ωB97M-V//ωB97X-D3(BJ) predicts that the gas-phase dissociation Si(OMe)(OEt)⁺ → Si(OMe)⁺ + OEt (remark: not checked against measurements; a structure keeps a stray imaginary mode) has a reaction energy for dissociation at 0 K of 2.32 eV. ωB97M-V//ωB97X-D3(BJ) predicts that the gas-phase dissociation Co(MeCp)(CO)⁻ → Co(CO)⁻ + MeCp (remark: not checked against measurements; spin-contaminated) has a reaction energy for dissociation at 0 K of 3.92 eV. ωB97M-V//ωB97X-D3(BJ) gives loss of Br⁻ from gaseous CoBr3⁻ to give CoBr2 (remark: not checked against measurements) a reaction energy for dissociation at 0 K of 2.45 eV. ωB97M-V//ωB97X-D3(BJ) gives loss of Cl⁻ from gaseous AsO2Cl⁻ to give AsO2 (remark: not checked against measurements) a reaction energy for dissociation at 0 K of 2.05 eV.